Relaxed structures from a DFT study of Sc(Me-amd)Cp2 adsorbed on Al/Sc-terminated Al3Sc(111) precovered with 2.0 (Cp) per nm²

They can include metastable forms and reference structures, such as a clean host or a free molecule. Learned potentials proposed many of the starting structures, and made any amorphous part.

A slab (Al84C34H39N2Sc29), relaxed in rev-vdW-DF2 with the first 56 atoms held:
188
Lattice="15.3199 0 0 -7.66 13.2674 0 0 0 30" pbc="T T F"
Sc 0 0 6
Al 7.66 0 6
Al 2.736 0.948 6
Al 10.396 0.948 6
Sc 5.471 1.895 6
Al 13.131 1.895 6
Al 0.547 2.843 6
Al 8.207 2.843 6
Al 3.283 3.791 6
Sc 10.943 3.791 6
Al -1.641 4.738 6
Al 6.019 4.738 6
Sc 1.094 5.686 6
Al 8.754 5.686 6
Al -3.83 6.634 6
Al 3.83 6.634 6
Al -1.094 7.581 6
Sc 6.566 7.581 6
Al 1.641 8.529 6
Al 9.301 8.529 6
Sc -3.283 9.477 6
Al 4.377 9.477 6
Al -0.547 10.424 6
Al 7.113 10.424 6
Al -5.471 11.372 6
Sc 2.189 11.372 6
Al -2.736 12.32 6
Al 4.924 12.32 6
Al 6.019 0.316 8.364
Al 13.678 0.316 8.364
Al 1.094 1.264 8.364
Sc 8.754 1.264 8.364
Al 3.83 2.211 8.364
Al 11.49 2.211 8.364
Sc -1.094 3.159 8.364
Al 6.566 3.159 8.364
Al 1.641 4.107 8.364
Al 9.301 4.107 8.364
Sc 4.377 5.054 8.364
Al 12.037 5.054 8.364
Al -0.547 6.002 8.364
Al 7.113 6.002 8.364
Al 2.189 6.95 8.364
Sc 9.848 6.95 8.364
Al -2.736 7.897 8.364
Al 4.924 7.897 8.364
Sc 0 8.845 8.364
Al 7.66 8.845 8.364
Al -4.924 9.793 8.364
Al 2.736 9.793 8.364
Al -2.189 10.74 8.364
Sc 5.471 10.74 8.364
Al 0.547 11.688 8.364
Al 8.207 11.688 8.364
Sc -4.377 12.636 8.364
Al 3.283 12.636 8.364
Sc 12.04 0.621 10.684
Sc 2.186 2.529 10.726
Sc 7.647 4.428 10.696
Sc -2.175 6.325 10.701
Sc 3.281 8.209 10.712
Sc 8.751 10.106 10.696
Sc -1.09 12.022 10.722
Al 4.344 0.603 10.763
Al -0.546 1.573 10.837
Al 7.168 1.587 10.764
Al 9.861 2.563 10.809
Al 4.904 3.504 10.751
Al 12.572 3.476 10.828
Al -0.03 4.381 10.765
Al 2.762 5.358 10.751
Al 10.4 5.36 10.803
Al 5.477 6.331 10.826
Al 0.542 7.316 10.758
Al 8.203 7.265 10.828
Al -4.37 8.227 10.819
Al 6.016 9.144 10.811
Al -1.647 9.174 10.822
Al 1.116 10.126 10.818
Al -3.813 11.038 10.812
Al 3.815 11.058 10.802
Al 6.588 12.015 10.804
Al -6.024 12.955 10.83
Al 1.652 12.956 10.839
Sc 5.467 1.908 13.047
Sc 1.097 5.683 13.048
Al 11.435 6.651 13.043
Al 4.975 12.279 13.04
Al 7.639 0.109 13.139
Al 2.814 0.932 13.146
Al 10.377 1.069 13.063
Al 13.135 1.933 13.109
Al 5.948 4.671 13.119
Al 8.789 5.714 13.072
Al 3.759 6.557 13.118
Al -1 7.571 13.119
Al 9.315 8.489 13.117
Al 4.382 9.548 13.07
Al -0.479 10.385 13.056
Al 7.056 10.412 13.065
Al -5.4 11.378 13.072
Al 0.513 2.905 13.166
Al 8.182 2.852 13.208
Al -1.578 4.735 13.15
Al 1.62 8.514 13.215
Al -2.756 12.385 13.17
Al 3.273 3.787 13.294
Sc 6.508 7.549 13.645
Sc -3.223 9.473 13.682
Sc 2.197 11.461 13.668
Sc -7.633 13.262 13.658
Sc 10.955 3.845 13.762
H 9.186 0.632 15.724
H 4.874 5.643 15.765
C 5.562 6.485 15.773
H -1.85 7.449 15.827
C 5.198 7.857 15.81
H 4.176 8.229 15.825
C -2.424 8.374 15.826
C -1.849 9.671 15.828
H -0.784 9.872 15.823
H 8.39 11 15.849
C 8.105 12.048 15.839
C 3.196 12.398 15.808
C 1.856 12.865 15.774
H 4.09 13.015 15.783
C -6.337 13.166 15.846
C 14.484 0.681 15.949
C 0.53 1.076 15.905
C 11.698 5.013 15.889
H 7.537 5.473 15.907
H -3.033 5.919 15.858
C 6.976 6.403 15.862
C -3.832 8.519 15.946
C 6.389 8.623 15.939
C -2.897 10.621 15.941
C 0.997 11.742 15.893
C 6.774 12.533 15.912
H -5.25 13.129 15.871
H 0.909 2.094 15.978
H 13.284 3.437 15.97
C 12.227 3.688 15.973
C 10.28 4.932 15.988
H 9.598 5.775 16.002
C 7.487 7.727 15.971
H 10.766 7.712 16.035
C -4.124 9.906 16.013
C 1.808 10.579 16.016
C 3.164 10.987 15.966
H -2.781 11.699 16.026
H -0.086 11.798 15.962
H 5.883 11.917 15.987
H 13.63 1.342 16.054
C 11.128 2.786 16.103
C 9.922 3.554 16.12
H 8.529 8.01 16.104
H 6.445 9.702 16.054
H 4.03 10.343 16.084
H 11.195 1.712 16.223
H 8.913 3.16 16.223
H 1.458 9.561 16.17
H -5.104 10.345 16.163
H -0.714 6.525 17.945
Sc 11.194 4.197 18.233
H -0.602 4.78 18.251
H 9.818 1.325 18.404
N -2.499 5.562 18.602
C -1.061 5.712 18.61
H 9.723 8.111 18.649
H -3.281 8.686 18.668
N 10.687 6.218 18.78
H 12.459 1.391 18.945
C -3.341 6.554 18.909
H 8.66 6.704 18.85
C 10.313 2.018 19.082
C 9.628 7.129 19.149
C 11.703 2.053 19.366
C -2.913 7.92 19.368
H -1.823 8.008 19.437
H -0.656 5.908 19.62
C 9.684 3.04 19.835
H 8.621 3.276 19.832
H 9.588 7.315 20.239
C 11.929 3.087 20.314
H -3.349 8.139 20.355
C 10.684 3.699 20.601
H 12.891 3.37 20.733
H 10.523 4.535 21.276

A slab (Al84C34H39N2Sc29), relaxed in rev-vdW-DF2 with the first 56 atoms held:
188
Lattice="15.3199 0 0 -7.66 13.2674 0 0 0 30" pbc="T T F"
Sc 0 0 6
Al 7.66 0 6
Al 2.736 0.948 6
Al 10.396 0.948 6
Sc 5.471 1.895 6
Al 13.131 1.895 6
Al 0.547 2.843 6
Al 8.207 2.843 6
Al 3.283 3.791 6
Sc 10.943 3.791 6
Al -1.641 4.738 6
Al 6.019 4.738 6
Sc 1.094 5.686 6
Al 8.754 5.686 6
Al -3.83 6.634 6
Al 3.83 6.634 6
Al -1.094 7.581 6
Sc 6.566 7.581 6
Al 1.641 8.529 6
Al 9.301 8.529 6
Sc -3.283 9.477 6
Al 4.377 9.477 6
Al -0.547 10.424 6
Al 7.113 10.424 6
Al -5.471 11.372 6
Sc 2.189 11.372 6
Al -2.736 12.32 6
Al 4.924 12.32 6
Al 6.019 0.316 8.364
Al 13.678 0.316 8.364
Al 1.094 1.264 8.364
Sc 8.754 1.264 8.364
Al 3.83 2.211 8.364
Al 11.49 2.211 8.364
Sc -1.094 3.159 8.364
Al 6.566 3.159 8.364
Al 1.641 4.107 8.364
Al 9.301 4.107 8.364
Sc 4.377 5.054 8.364
Al 12.037 5.054 8.364
Al -0.547 6.002 8.364
Al 7.113 6.002 8.364
Al 2.189 6.95 8.364
Sc 9.848 6.95 8.364
Al -2.736 7.897 8.364
Al 4.924 7.897 8.364
Sc 0 8.845 8.364
Al 7.66 8.845 8.364
Al -4.924 9.793 8.364
Al 2.736 9.793 8.364
Al -2.189 10.74 8.364
Sc 5.471 10.74 8.364
Al 0.547 11.688 8.364
Al 8.207 11.688 8.364
Sc -4.377 12.636 8.364
Al 3.283 12.636 8.364
Sc 12.04 0.635 10.701
Sc 2.184 2.531 10.73
Sc 7.66 4.419 10.699
Sc -2.184 6.326 10.729
Sc 3.279 8.207 10.72
Sc 8.759 10.111 10.72
Sc -1.102 12.002 10.716
Al 4.373 0.639 10.835
Al -0.547 1.601 10.773
Al 7.091 1.581 10.794
Al 9.866 2.545 10.792
Al 4.921 3.461 10.812
Al 12.584 3.482 10.826
Al -0.023 4.395 10.762
Al 2.782 5.358 10.758
Al 10.41 5.361 10.811
Al 5.481 6.334 10.815
Al 0.532 7.3 10.761
Al 8.198 7.273 10.807
Al -4.402 8.185 10.756
Al -1.601 9.153 10.767
Al 6.03 9.153 10.801
Al 1.102 10.119 10.838
Al -3.852 11.09 10.759
Al 3.815 11.067 10.796
Al 6.553 11.989 10.764
Al -5.999 12.949 10.783
Al 1.647 12.93 10.783
Al 7.713 0.041 13.033
Al 10.337 0.958 13.028
Al 8.235 2.796 13.04
Sc 1.093 5.685 13.047
Sc -3.286 9.473 13.049
Al 4.41 9.547 13.019
Al 2.686 0.876 13.143
Al 13.214 1.895 13.12
Al -1.546 4.721 13.137
Al 5.961 4.76 13.063
Al 8.785 5.736 13.064
Al -3.86 6.707 13.14
Al 9.374 8.512 13.142
Al 7.074 10.496 13.099
Al -2.803 12.25 13.146
Al 4.97 12.309 13.111
Al 3.264 3.861 13.153
Al 3.782 6.578 13.152
Al 1.577 8.472 13.158
Al -0.601 10.363 13.171
Sc 7.658 13.265 13.182
Al 0.545 2.856 13.282
Al -1.09 7.584 13.307
Al -5.462 11.366 13.279
Sc 5.467 1.886 13.573
Sc 10.97 3.795 13.577
Sc 6.56 7.611 13.588
Sc 2.177 11.364 13.624
H 6.398 12.919 15.676
H 3.649 0.408 15.82
C 5.869 0.684 15.763
C 4.503 1.078 15.768
C 6.662 1.863 15.817
C 4.453 2.496 15.811
C 10.545 2.691 15.813
C 5.79 2.98 15.841
C 11.935 2.976 15.776
C 9.841 3.923 15.834
C 12.091 4.391 15.781
C 10.796 4.976 15.821
C 5.357 8.062 15.765
C 7.654 8.124 15.826
H 4.312 8.357 15.807
C 6.486 8.928 15.756
H 6.456 10.014 15.806
C 3.35 10.937 15.83
C 2.963 12.302 15.832
H -1.431 12.925 15.817
H 10.099 1.705 15.892
H 7.744 1.909 15.904
H 12.733 2.241 15.856
H 3.549 3.097 15.898
H 8.764 4.031 15.929
H -2.287 4.932 15.851
H 5.192 5.853 15.945
H 10.582 6.039 15.906
C 5.829 6.727 15.851
C 7.247 6.762 15.881
H 8.677 8.488 15.909
H 2.125 9.056 15.932
C 2.174 10.141 15.855
H 4.376 10.587 15.893
C 1.054 11.018 15.884
C 1.542 12.35 15.875
H 3.649 13.143 15.904
H 6.099 4.015 15.955
H 7.908 5.911 16.013
H 0.014 10.714 15.981
H 0.935 13.245 15.964
C 7.365 13.14 16.133
H -0.379 2.094 16.444
H 8.283 11.107 16.38
C -6.987 12.181 16.544
C 0.145 1.15 16.583
C -5.969 12.858 17.25
C 1.365 0.977 17.271
H 1.964 1.767 17.72
H -5.081 12.402 17.683
H 11.072 1.543 18.349
H 4.759 9.666 18.26
N 12.873 0.419 18.543
N 5.787 11.514 18.514
H 6.488 9.551 18.619
H 12.533 2.471 18.703
H 3.114 11.093 18.724
C 4.818 12.418 18.712
Sc 7.303 13.073 18.679
C 5.576 10.121 18.847
C 12.017 1.524 18.92
H 2.702 12.811 18.949
C 3.441 12.036 19.182
H 5.34 9.966 19.918
H 2.436 0.518 20.027
H 11.758 1.522 19.996
H 3.452 11.893 20.277
C 1.439 0.255 20.373
H 0.432 2.246 20.54
H -6.128 11.29 20.492
C 0.385 1.162 20.637
C -6.697 12.21 20.612
C 14.579 0.41 21.069
C 7.275 12.308 21.053
H 6.634 11.475 21.331
H 13.614 0.818 21.362

A slab (Al84C34H39N2Sc29), relaxed in rev-vdW-DF2 with the first 56 atoms held:
188
Lattice="15.3199 0 0 -7.66 13.2674 0 0 0 30" pbc="T T F"
Sc 0 0 6
Al 7.66 0 6
Al 2.736 0.948 6
Al 10.396 0.948 6
Sc 5.471 1.895 6
Al 13.131 1.895 6
Al 0.547 2.843 6
Al 8.207 2.843 6
Al 3.283 3.791 6
Sc 10.943 3.791 6
Al -1.641 4.738 6
Al 6.019 4.738 6
Sc 1.094 5.686 6
Al 8.754 5.686 6
Al -3.83 6.634 6
Al 3.83 6.634 6
Al -1.094 7.581 6
Sc 6.566 7.581 6
Al 1.641 8.529 6
Al 9.301 8.529 6
Sc -3.283 9.477 6
Al 4.377 9.477 6
Al -0.547 10.424 6
Al 7.113 10.424 6
Al -5.471 11.372 6
Sc 2.189 11.372 6
Al -2.736 12.32 6
Al 4.924 12.32 6
Al 6.019 0.316 8.364
Al 13.678 0.316 8.364
Al 1.094 1.264 8.364
Sc 8.754 1.264 8.364
Al 3.83 2.211 8.364
Al 11.49 2.211 8.364
Sc -1.094 3.159 8.364
Al 6.566 3.159 8.364
Al 1.641 4.107 8.364
Al 9.301 4.107 8.364
Sc 4.377 5.054 8.364
Al 12.037 5.054 8.364
Al -0.547 6.002 8.364
Al 7.113 6.002 8.364
Al 2.189 6.95 8.364
Sc 9.848 6.95 8.364
Al -2.736 7.897 8.364
Al 4.924 7.897 8.364
Sc 0 8.845 8.364
Al 7.66 8.845 8.364
Al -4.924 9.793 8.364
Al 2.736 9.793 8.364
Al -2.189 10.74 8.364
Sc 5.471 10.74 8.364
Al 0.547 11.688 8.364
Al 8.207 11.688 8.364
Sc -4.377 12.636 8.364
Al 3.283 12.636 8.364
Sc 12.037 0.632 10.731
Sc 2.188 2.528 10.723
Sc 7.656 4.428 10.713
Sc -2.184 6.318 10.697
Sc 3.28 8.22 10.719
Al 1.066 10.084 10.746
Sc 8.753 10.113 10.716
Sc -1.094 12.01 10.719
Al 1.626 12.984 10.745
Al 4.365 0.632 10.754
Al -0.56 1.622 10.751
Al 7.133 1.576 10.764
Al 9.852 2.537 10.829
Al 4.906 3.509 10.769
Al 12.562 3.474 10.805
Al 0.008 4.429 10.819
Al 2.729 5.369 10.816
Al 10.411 5.36 10.816
Al 5.483 6.331 10.813
Al 0.554 7.255 10.814
Al 8.203 7.275 10.811
Al -4.354 8.227 10.819
Al -1.658 9.177 10.798
Al 6.024 9.15 10.831
Al -3.827 11.054 10.83
Al 3.872 11.057 10.76
Al 6.54 11.988 10.757
Al -5.976 12.955 10.758
Sc -0.011 0.018 13.042
Al -1.086 7.659 13.045
Sc 2.188 11.382 13.039
Al 10.318 0.869 13.108
Al 13.213 1.895 13.127
Al 8.148 2.774 13.114
Al 3.343 3.806 13.146
Al -1.654 4.68 13.06
Al 5.969 4.713 13.145
Al 8.813 5.732 13.061
Al 3.861 6.581 13.052
Al 11.465 6.647 13.127
Al 9.363 8.491 13.056
Al 1.622 8.61 13.136
Al -0.463 10.409 13.121
Al 7.077 10.527 13.141
Al -2.791 12.42 13.079
Al 7.666 -0.001 13.236
Al 2.711 0.945 13.247
Sc 5.458 1.901 13.15
Al 0.497 2.807 13.156
Al 4.354 9.571 13.155
Al -5.513 11.467 13.153
Al 4.916 12.326 13.303
Sc 10.912 3.735 13.623
Sc 1.074 5.711 13.572
Sc 6.575 7.616 13.589
Sc -3.274 9.555 13.643
H 6.013 0.959 15.361
H 11.53 1.281 15.705
C 11.212 2.323 15.715
H 8.983 2.15 15.77
C 9.866 2.786 15.751
C 0.96 4.576 15.834
C 2.164 5.328 15.823
C -0.13 5.491 15.799
C 6.669 6.464 15.834
C 1.82 6.707 15.774
C 0.403 6.805 15.768
H 8.825 7.048 15.84
C 7.781 7.346 15.796
H 2.501 7.554 15.838
H -0.161 7.731 15.829
C 5.867 8.619 15.823
C 7.288 8.679 15.782
H 7.888 9.586 15.836
C -1.993 9.801 15.824
C -4.191 10.479 15.842
C -2.846 10.935 15.751
H -2.52 11.974 15.755
C 12.067 3.448 15.864
H 13.15 3.397 15.947
H 0.89 3.495 15.937
C 9.895 4.197 15.909
H 3.165 4.911 15.917
H -1.183 5.241 15.883
H 6.705 5.381 15.915
C 5.488 7.252 15.855
H 5.2 9.475 15.907
H -0.906 9.83 15.869
H -5.075 11.112 15.904
C 5.46 1.697 15.96
C 11.256 4.607 15.977
H 9.027 4.839 16.033
H 4.479 6.868 15.967
C -2.81 8.644 15.951
C -4.165 9.067 15.968
H 11.604 5.623 16.146
H -2.458 7.625 16.089
H 10.292 8.428 16.123
H 3.485 0.695 16.32
H 7.017 3.258 16.306
C 4.165 1.52 16.525
C 6.009 2.895 16.488
H 1.521 12.672 16.574
H -0.027 11.853 16.827
C 0.729 12.477 17.325
C 3.919 2.613 17.389
C 5.057 3.461 17.368
N 7.759 0.423 17.795
H 5.181 4.381 17.939
H 3.012 2.778 17.967
H 1.174 11.872 18.139
H 10.405 0.522 18.202
Sc 5.834 1.261 18.386
C 8.418 1.332 18.522
H -2.604 11.451 18.582
H 10.365 2.244 18.652
C 9.892 1.266 18.82
H -4.662 13.169 18.824
N 7.635 2.295 19.016
H 8.921 3.973 19.231
C -2.639 12.317 19.241
C -3.72 13.222 19.366
C 8.169 3.388 19.792
H 10.045 1.004 19.881
H 7.354 4.075 20.059
C -1.609 12.743 20.122
C 4.305 0.952 20.308
H -0.642 12.262 20.252
H 3.687 1.789 20.627
H 8.644 3.057 20.736
C 5.609 0.647 20.782
H 6.174 1.221 21.514

A slab (Al84C34H39N2Sc29), relaxed in rev-vdW-DF2 with the first 56 atoms held:
188
Lattice="15.3199 0 0 -7.66 13.2674 0 0 0 30" pbc="T T F"
Sc 0 0 6
Al 7.66 0 6
Al 2.736 0.948 6
Al 10.396 0.948 6
Sc 5.471 1.895 6
Al 13.131 1.895 6
Al 0.547 2.843 6
Al 8.207 2.843 6
Al 3.283 3.791 6
Sc 10.943 3.791 6
Al -1.641 4.738 6
Al 6.019 4.738 6
Sc 1.094 5.686 6
Al 8.754 5.686 6
Al -3.83 6.634 6
Al 3.83 6.634 6
Al -1.094 7.581 6
Sc 6.566 7.581 6
Al 1.641 8.529 6
Al 9.301 8.529 6
Sc -3.283 9.477 6
Al 4.377 9.477 6
Al -0.547 10.424 6
Al 7.113 10.424 6
Al -5.471 11.372 6
Sc 2.189 11.372 6
Al -2.736 12.32 6
Al 4.924 12.32 6
Al 6.019 0.316 8.364
Al 13.678 0.316 8.364
Al 1.094 1.264 8.364
Sc 8.754 1.264 8.364
Al 3.83 2.211 8.364
Al 11.49 2.211 8.364
Sc -1.094 3.159 8.364
Al 6.566 3.159 8.364
Al 1.641 4.107 8.364
Al 9.301 4.107 8.364
Sc 4.377 5.054 8.364
Al 12.037 5.054 8.364
Al -0.547 6.002 8.364
Al 7.113 6.002 8.364
Al 2.189 6.95 8.364
Sc 9.848 6.95 8.364
Al -2.736 7.897 8.364
Al 4.924 7.897 8.364
Sc 0 8.845 8.364
Al 7.66 8.845 8.364
Al -4.924 9.793 8.364
Al 2.736 9.793 8.364
Al -2.189 10.74 8.364
Sc 5.471 10.74 8.364
Al 0.547 11.688 8.364
Al 8.207 11.688 8.364
Sc -4.377 12.636 8.364
Al 3.283 12.636 8.364
Sc 12.046 0.64 10.715
Sc 2.189 2.526 10.736
Sc 7.659 4.426 10.696
Sc -2.183 6.321 10.715
Sc 3.282 8.21 10.716
Sc 8.75 10.118 10.713
Sc -1.088 12.012 10.723
Al 4.359 0.624 10.789
Al -0.543 1.609 10.751
Al 7.142 1.588 10.769
Al 9.854 2.541 10.812
Al 4.912 3.49 10.768
Al 12.576 3.481 10.823
Al -0.017 4.389 10.758
Al 10.404 5.35 10.784
Al 2.776 5.353 10.757
Al 5.476 6.328 10.824
Al 0.538 7.307 10.753
Al 8.189 7.27 10.793
Al -4.365 8.235 10.796
Al -1.66 9.164 10.798
Al 6.018 9.153 10.823
Al 1.112 10.118 10.82
Al -3.821 11.052 10.833
Al 3.812 11.073 10.816
Al 6.53 11.973 10.769
Al 1.647 12.945 10.808
Al -5.964 12.954 10.772
Al 10.333 0.96 13.038
Sc 1.103 5.674 13.042
Al 8.8 5.722 13.048
Al 11.42 6.63 13.027
Al 9.309 8.472 13.032
Al -0.546 10.341 13.03
Sc 0.012 0.009 13.05
Al 7.642 0.11 13.111
Al 13.241 1.887 13.123
Al 8.182 2.825 13.144
Al -1.546 4.723 13.135
Al 5.959 4.713 13.1
Al 3.776 6.569 13.147
Al -1.009 7.563 13.145
Al 4.387 9.564 13.066
Al -2.777 12.378 13.149
Sc 5.457 1.916 13.187
Al 3.276 3.82 13.235
Al 1.607 8.476 13.162
Al 7.09 10.505 13.154
Al -5.488 11.448 13.168
Al 4.972 12.325 13.198
Al 2.726 0.931 13.275
Al 0.547 2.844 13.309
Sc 10.991 3.78 13.595
Sc 6.546 7.59 13.589
Sc -3.294 9.454 13.61
Sc 2.138 11.386 13.64
H 6.332 2.828 15.665
H -0.356 11.313 15.746
H 8.731 0.286 15.824
H 12.835 2.2 15.822
C 10.63 2.6 15.807
C 12.013 2.913 15.77
C 12.141 4.329 15.806
C 6.166 6.438 15.827
C 7.498 6.926 15.848
H -2.655 7.156 15.84
C 5.286 7.557 15.795
C -2.967 8.197 15.797
C 7.446 8.346 15.83
C -4.302 8.679 15.815
C 6.083 8.734 15.803
C -2.097 9.316 15.846
C 0.729 11.357 15.753
C 1.494 12.551 15.797
H 10.206 1.606 15.884
C 9.898 3.817 15.861
H -2.24 4.875 15.88
C 10.836 4.885 15.869
H 5.869 5.395 15.904
H 8.392 6.315 15.944
H 4.199 7.516 15.856
H 10.125 8.065 15.866
H 8.283 9.034 15.914
H 1.346 9.207 15.941
H -1.016 9.259 15.924
H 5.737 9.762 15.854
C -4.26 10.097 15.863
C 1.623 10.257 15.87
C -2.894 10.491 15.88
C 2.864 12.193 15.925
C 5.432 2.308 15.998
H 8.818 3.899 15.972
H 10.603 5.939 15.98
H -5.116 10.765 15.951
C 2.936 10.775 15.975
H -2.536 11.512 15.978
H 3.705 12.874 16.041
H 3.833 10.187 16.136
H 6.153 0.207 16.174
C 5.342 0.92 16.29
H 3.937 3.969 16.292
C 4.195 2.914 16.382
C 4.065 0.671 16.856
C 3.356 1.899 16.892
H 2.334 2.034 17.241
H -3.981 12.973 17.179
H 8.765 4.66 18.319
N 7.215 3.198 18.442
H 7.104 5.281 18.361
Sc 5.313 2.138 18.5
H 0.902 12.662 18.507
H 9.905 2.823 18.64
N 7.135 0.97 18.682
C 7.883 2.073 18.747
H -0.782 12.173 18.749
C 7.765 4.499 18.759
C -0.032 12.926 19.033
H 9.785 1.094 19.066
C 9.32 2.079 19.195
H 2.593 3.486 19.407
C 3.439 3.01 19.897
H 7.856 4.666 19.851
H 2.838 0.853 19.959
H 0.147 12.818 20.12
C 3.569 1.626 20.186
H 9.375 2.341 20.265
H 4.821 4.729 20.269
C 4.607 3.665 20.356
C 4.817 1.431 20.832
C 5.457 2.689 20.936
H 5.218 0.48 21.177
H 6.441 2.873 21.363

A slab (Al84C34H39N2Sc29), relaxed in rev-vdW-DF2 with the first 56 atoms held:
188
Lattice="15.3199 0 0 -7.66 13.2674 0 0 0 30" pbc="T T F"
Sc 0 0 6
Al 7.66 0 6
Al 2.736 0.948 6
Al 10.396 0.948 6
Sc 5.471 1.895 6
Al 13.131 1.895 6
Al 0.547 2.843 6
Al 8.207 2.843 6
Al 3.283 3.791 6
Sc 10.943 3.791 6
Al -1.641 4.738 6
Al 6.019 4.738 6
Sc 1.094 5.686 6
Al 8.754 5.686 6
Al -3.83 6.634 6
Al 3.83 6.634 6
Al -1.094 7.581 6
Sc 6.566 7.581 6
Al 1.641 8.529 6
Al 9.301 8.529 6
Sc -3.283 9.477 6
Al 4.377 9.477 6
Al -0.547 10.424 6
Al 7.113 10.424 6
Al -5.471 11.372 6
Sc 2.189 11.372 6
Al -2.736 12.32 6
Al 4.924 12.32 6
Al 6.019 0.316 8.364
Al 13.678 0.316 8.364
Al 1.094 1.264 8.364
Sc 8.754 1.264 8.364
Al 3.83 2.211 8.364
Al 11.49 2.211 8.364
Sc -1.094 3.159 8.364
Al 6.566 3.159 8.364
Al 1.641 4.107 8.364
Al 9.301 4.107 8.364
Sc 4.377 5.054 8.364
Al 12.037 5.054 8.364
Al -0.547 6.002 8.364
Al 7.113 6.002 8.364
Al 2.189 6.95 8.364
Sc 9.848 6.95 8.364
Al -2.736 7.897 8.364
Al 4.924 7.897 8.364
Sc 0 8.845 8.364
Al 7.66 8.845 8.364
Al -4.924 9.793 8.364
Al 2.736 9.793 8.364
Al -2.189 10.74 8.364
Sc 5.471 10.74 8.364
Al 0.547 11.688 8.364
Al 8.207 11.688 8.364
Sc -4.377 12.636 8.364
Al 3.283 12.636 8.364
Al 4.357 0.621 10.748
Sc 12.038 0.632 10.733
Al -0.559 1.618 10.746
Sc 2.189 2.53 10.73
Al 4.915 3.512 10.744
Sc 7.66 4.42 10.714
Sc -2.192 6.32 10.701
Sc 3.278 8.222 10.727
Sc 8.751 10.119 10.719
Sc -1.092 12.012 10.733
Al 7.151 1.57 10.755
Al 9.857 2.533 10.822
Al 12.572 3.473 10.81
Al 0.013 4.435 10.808
Al 2.726 5.374 10.808
Al 10.403 5.354 10.797
Al 5.492 6.335 10.8
Al 0.552 7.257 10.822
Al 8.193 7.276 10.791
Al -4.359 8.239 10.794
Al -1.648 9.173 10.819
Al 6.021 9.154 10.83
Al 1.062 10.082 10.758
Al -3.825 11.056 10.827
Al 3.867 11.058 10.761
Al 6.536 11.987 10.755
Al -5.981 12.959 10.754
Al 1.63 12.983 10.754
Sc -0.007 0.018 13.04
Sc 5.471 1.902 13.039
Al 8.794 5.742 13.036
Al 3.884 6.579 13.031
Al 9.339 8.483 13.034
Sc 2.184 11.383 13.045
Al 10.321 0.882 13.137
Al 13.208 1.895 13.132
Al 0.487 2.794 13.136
Al 8.151 2.774 13.144
Al 3.384 3.783 13.114
Al -1.611 4.696 13.059
Al 11.444 6.668 13.058
Al -1.058 7.623 13.09
Al -0.469 10.413 13.139
Al 7.071 10.529 13.142
Al -5.515 11.481 13.139
Al -2.785 12.438 13.117
Al 5.988 4.699 13.161
Al 1.612 8.6 13.169
Al 4.349 9.574 13.156
Al 7.654 0.009 13.3
Al 2.73 0.967 13.299
Al 4.915 12.329 13.31
Sc 10.922 3.769 13.555
Sc 1.131 5.665 13.575
Sc 6.57 7.621 13.592
Sc -3.284 9.543 13.583
C 2.343 5.009 15.716
C -3.457 10.913 15.732
H 10.88 1.411 15.85
C 10.897 2.496 15.766
C 12.061 3.311 15.772
C 9.759 3.353 15.788
C 1.069 4.382 15.774
H 3.301 4.493 15.757
C 10.225 4.694 15.803
C 11.644 4.669 15.78
H -3.027 5.537 15.85
C 2.139 6.417 15.766
C 7.04 6.559 15.832
H 2.906 7.184 15.836
C 7.792 7.765 15.8
C 5.561 8.319 15.824
C 6.88 8.853 15.793
C -4.478 9.923 15.788
C -2.199 10.251 15.771
H -1.227 10.739 15.837
H -3.616 11.989 15.77
H 8.725 3.03 15.889
H 13.086 2.955 15.851
H 0.894 3.31 15.856
C 0.082 5.4 15.869
H 7.431 5.548 15.919
H 9.613 5.585 15.904
C 0.745 6.653 15.871
C 5.664 6.904 15.854
H 8.873 7.845 15.868
C -3.847 8.652 15.878
C -2.444 8.854 15.86
H 4.646 8.903 15.917
H 7.137 9.909 15.866
H -5.546 10.122 15.853
H -0.977 5.24 16.044
H 4.848 6.198 15.963
H 0.292 7.629 16.021
H -4.345 7.694 16.011
H -1.695 8.08 15.992
H -2.858 6.744 17.593
H 9.216 9.541 18.335
H 8.779 5.989 18.433
C -2.131 6.53 18.368
H 8.272 8.05 18.602
H -1.145 8.512 18.66
H -4.042 10.575 18.79
H 12.765 4.389 18.854
C -1.247 7.468 18.952
C -1.995 5.3 19.06
C 8.991 8.741 19.056
H 9.708 4.782 19.338
C 9.304 5.804 19.389
C 10.255 8.052 19.498
N 10.385 6.728 19.628
C -3.935 10.177 19.817
N -3.974 8.736 19.854
H 8.507 9.218 19.925
C -0.573 6.824 20.02
C -1.032 5.481 20.081
H 8.539 5.817 20.191
H -2.963 10.522 20.197
H -4.718 10.651 20.442
Sc -3.004 6.953 20.642
H 0.172 7.275 20.672
H -0.706 4.727 20.794
H 9.925 6.055 22.511
H 12.175 4.576 22.716
C 10.932 6.44 22.657
H -4.705 8.652 22.712
C -3.203 5.662 22.759
C -4.027 7.803 22.767
C -2.114 6.55 22.947
C -2.619 7.872 22.939
H -2.032 8.782 23.05
H -1.071 6.266 23.06
